Computed values

Nb2W2Mo [I4/mmm] / DFT-LDA / lattice constant a: 3.169 Å / unit-cell parameter c: 15.93 Å / mass per unit volume: 13.48 g/cm3 / avg. NN distance r$_{NN}$: 2.726 Å / shortest Mo–X distance (X in the first shell): 2.740 Å / maximum first-shell Mo–neighbour separation r$_{max}$: 2.740 Å